## GaInN₂ in No. 122
r2SCAN meta-GGA results
total magnetic moment per atom: 0.0 μB/atom

## AlInSe₃ in No. 169
r²SCAN+rVV10 results
total magnetic moment per atom: 0.0 μB/atom

## chalcopyrite MgGeAs₂
r²SCAN+rVV10 results
total magnetic moment per atom: 0.0 μB/atom

## perovskite WNaO₃
r2SCAN meta-GGA results
total magnetic moment per atom: 0.0 μB/atom